We ran r2SCAN+rVV10 on perovskite SrZrO3 with 2 Na for Sr and 1 O vacancy in 8 formula units (lowest arrangement found, stress-free, space group Pm) (remark: not checked against measurements) and found that its largest displacement of O from its ideal site is 0.69 Å.
When an anatase TiO2 supercell of 16 formula units with 2 In and 1 Mo substituting for Ti (lowest-energy configuration found, zero stress, space group C2) is calculated with r2SCAN+rVV10 (remark: not checked against measurements), the largest displacement of O from its ideal site is 0.18 Å.
We ran r2SCAN+rVV10 on the 8-formula-unit perovskite BaZrO3 cell containing 2 Gd in place of Ba and 1 vacant Ba site (most stable arrangement identified, unstressed, Pmm2 (No. 25)) (remark: not checked against measurements) and found that its largest displacement of O from its ideal site is 0.63 Å.
We ran r2SCAN+rVV10 on Sr5Ti4O13:Sn (Ruddlesden-Popper structure, 2 Sn in place of Ti per 2 f.u.) (lowest arrangement found, stress-free, space group Aea2) (remark: not checked against measurements; its symmetry isn't settled) and found that its largest displacement of O from its ideal site is 0.48 Å.
When Pb-alloyed SrTiO3 perovskite with 2 Pb on the Sr sublattice per 8 formula units (single special quasi-random cell, stress-free bulk, Pm) is calculated with r2SCAN+rVV10 (remark: not checked against measurements), the largest displacement of O from its ideal site is 0.14 Å.